First-principles data

Calculations on the neutral point defect Vac_Sb (4-fold site) in Sr2Rh4PdSb3 (P-4m2, no. 115) (30 atoms per supercell) with DFT-r2SCAN yield an electronic DOS in a window of about ±0.4 eV centered on the Fermi energy of 0.637 states/eV per atom. Calculations on a neutral N interstitial in La2PdAgGe2 (P-6m2) (24-atom cell) with SCAN+rVV10 yield an electronic DOS in a window of about ±0.4 eV centered on the Fermi energy of 0.547 states/eV per atom. With DFT (LDA), we obtain for the point defect W_Nb in NbRu3Si2 (P4/mmm, no. 123) (site fraction 1/4) an electronic DOS in a window of about ±0.4 eV centered on the Fermi energy of 0.552 states/eV per atom. Calculations on Hf2Nb2Ta3TiC8 (P1, no. 1) with r2SCAN+SOC yield an electronic DOS in a window of about ±0.4 eV centered on the Fermi energy of 0.291 states/eV per atom. Calculations on Tl substituting for In in LaInAl (Pnma) (25% Tl) with DFT-PBEsol yield an electronic DOS in a window of about ±0.4 eV centered on the Fermi energy of 0.682 states/eV per atom. Calculations on the neutral point defect Al_Ca in Ca2MgGa3Al4 (P-4m2, no. 115) (30 atoms per supercell) with r2SCAN-L yield an electronic DOS in a window of about ±0.4 eV centered on the Fermi energy of 0.294 states/eV per atom. With BEEF-vdW, we obtain for the point defect Al_Ga (site 2 of 3) in Sr2Pt3AuGa4 (C222, no. 21) (site fraction 1/12) an electronic DOS in a window of about ±0.4 eV centered on the Fermi energy of 0.497 states/eV per atom. With DFT-r2SCAN, we obtain for Fe substituting for Mo in MoCo2Ni (I-4m2) (1 in 9) an electronic DOS in a window of about ±0.4 eV centered on the Fermi energy of 0.700 states/eV per atom, a spin polarization near the Fermi level of -9.74 %, a total magnetic moment per cell of 25.45 μ_B and a maximum local spin moment of 3.076 μ_B. Calculations on the point defect Na_Li in LiO8 (P-1, no. 2) (site fraction 1/4) with DFT-r2SCAN yield an electronic DOS in a window of about ±0.4 eV centered on the Fermi energy of 0.297 states/eV per atom. Calculations on the point defect Mg_Ni in nickel disilicide (NiSi2) (Fm-3m, no. 225) (site fraction 1/16) with rVV10 (remark: doubtful) yield an electronic DOS in a window of about ±0.4 eV centered on the Fermi energy of 0.331 states/eV per atom. With DFT-r2SCAN, we obtain for TaMoAs4 (P2/m) an electronic DOS in a window of about ±0.4 eV centered on the Fermi energy of 0.323 states/eV per atom. Calculations on Sn substituting for Ge in Ti2Ge (I4/mmm) (1 in 10) with DFT (LDA) yield an electronic DOS in a window of about ±0.4 eV centered on the Fermi energy of 0.977 states/eV per atom. With DFT-PBEsol, we obtain for Na substituting for Li in LiIrF6 (R-3) (1 in 4) an electronic DOS in a window of about ±0.4 eV centered on the Fermi energy of 0.520 states/eV per atom, a spin polarization near the Fermi level of -91.64 %, a total magnetic moment per cell of 8 μ_B and a maximum local spin moment of 0.988 μ_B. With DFT-HSE06, we obtain for Nb3Cr (Fm-3m, no. 225) an electronic DOS in a window of about ±0.4 eV centered on the Fermi energy of 0.949 states/eV per atom. Calculations on the point defect Al_Sn in Hf4SnC2Bi (P-6m2, no. 187) (site fraction 1/4) with DFT (LDA) yield an electronic DOS in a window of about ±0.4 eV centered on the Fermi energy of 0.400 states/eV per atom. With HISS, we obtain for the neutral point defect Vac_Ti (next to 2 Cu, 8 Ti and 2 Zn) in Ti6CuZn (P4/mmm, no. 123) (32 atoms per supercell) (remark: doubtful: the average over energy may be far from the value at the Fermi level itself, and can even change the other way) an electronic DOS in a window of about ±0.4 eV centered on the Fermi energy of 0.790 states/eV per atom. With DFT-r2SCAN, we obtain for Nb4CuNiAl6 (P2/m) an electronic DOS in a window of about ±0.4 eV centered on the Fermi energy of 0.451 states/eV per atom and a Nb2CuAl3–Nb2NiAl3 mixing energy (R-3m endmembers as reference) of 0.485 meV atom⁻¹. With vdW-DF3-opt2, we obtain for Sc2CoAl3 (P6_3/mmc, no. 194) an electronic DOS in a window of about ±0.4 eV centered on the Fermi energy of 0.757 states/eV per atom. With DFT-PBEsol, we obtain for Ru4Co4Au (I4/mmm, no. 139) an electronic DOS in a window of about ±0.4 eV centered on the Fermi energy of 1.345 states/eV per atom and a Ru4Au5–Ru4Co5 mixing energy (I4/mmm endmembers as reference) of 37.83 meV atom⁻¹. Calculations on Ti4NiAl7 (Immm, no. 71) with vdW-DF3-opt2 yield an electronic DOS in a window of about ±0.4 eV centered on the Fermi energy of 0.567 states/eV per atom. With DFT-PBEsol, we obtain for the point defect Tl_Pb (7-fold site) in ordered Cs0.5K1.5MgPb (Pm, no. 6) (12.5% Tl doping) an electronic DOS in a window of about ±0.4 eV centered on the Fermi energy of 0.438 states/eV per atom. Calculations on HfZrIr3W (R3m, no. 160) with DFT-PBEsol yield an electronic DOS in a window of about ±0.4 eV centered on the Fermi energy of 0.759 states/eV per atom, a G_VRH of 122.8 GPa, an aggregate Young's modulus Y (VRH) of 318.6 GPa, a highest Gamma-point phonon wavenumber of the calculated cell of 251.4 cm⁻¹, a Poisson's ratio (Hill) of 0.298 and a polycrystalline P-wave velocity of 5.009 km s⁻¹. With DFT-PBEsol, we obtain for the neutral point defect Vac_Al in TiFeNiAl (F-43m, no. 216) (32 atoms per supercell) an electronic DOS in a window of about ±0.4 eV centered on the Fermi energy of 0.686 states/eV per atom, a total magnetic moment per cell of 0.000 μ_B and a maximum local spin moment of 0.000 μ_B. With DFT-HSE06, we obtain for the neutral point defect Vac_Se (3-fold site) in Chevrel-phase Mo6BiSe8 (30 atoms per supercell) an electronic DOS in a window of about ±0.4 eV centered on the Fermi energy of 0.255 states/eV per atom. Calculations on the point defect Cu_Ni in NbIrNiZn (I-4m2, no. 119) (site fraction 1/8) with DFT-PBEsol (remark: doubtful: the average over energy may be far from the value at the Fermi level itself, and can even change the other way) yield an electronic DOS in a window of about ±0.4 eV centered on the Fermi energy of 0.584 states/eV per atom. With DFT (LDA), we obtain for Sn substituting for Al (site 3 of 3) in NbIr4Al5 (P4/mmm) (1 in 20) an electronic DOS in a window of about ±0.4 eV centered on the Fermi energy of 0.321 states/eV per atom. Calculations on Zr substituting for Ti (next to 3 Se and 3 Te) in Ti2Pd3Te8Se2 (P3m1) (1 in 6) with v2-sregTM yield an electronic DOS in a window of about ±0.4 eV centered on the Fermi energy of 0.570 states/eV per atom. Calculations on the point defect Ga_Al (next to 8 Al, 4 Co, 1 Cu and 1 Ru) in RuCo3CuAl3 (P4mm, no. 99) (site fraction 1/12) with r2SCAN+rVV10 yield an electronic DOS in a window of about ±0.4 eV centered on the Fermi energy of 0.560 states/eV per atom, a spin polarization near the Fermi level of -38.87 %, a total magnetic moment per cell of 17.32 μ_B and a maximum local spin moment of 1.997 μ_B. With vdW-DF-cx, we obtain for the neutral point defect Vac_Sr in ordered SrAg2In1.5Al0.5 (P-4m2, no. 115) (30 atoms per supercell) an electronic DOS in a window of about ±0.4 eV centered on the Fermi energy of 0.488 states/eV per atom. With DFT-HSE06, we obtain for a neutral La vacancy (site 1 of 2) in La6NSe3S2 (C2/m) (36-atom cell) an electronic DOS in a window of about ±0.4 eV centered on the Fermi energy of 0.321 states/eV per atom. Calculations on the point defect Zn_Co (site 4 of 5) in RhCo4 (P-6m2, no. 187) (4.17% Zn doping) with DFT-PBEsol yield an electronic DOS in a window of about ±0.4 eV centered on the Fermi energy of 1.105 states/eV per atom, a spin polarization near the Fermi level of -27.48 %, a total magnetic moment per cell of 40.42 μ_B and a maximum local spin moment of 1.852 μ_B. With r2SCAN+SOC, we obtain for the point defect Pd_Sn in NiAs-type SnCu (P6_3/mmc, no. 194) (25% Pd doping) an electronic DOS in a window of about ±0.4 eV centered on the Fermi energy of 0.426 states/eV per atom.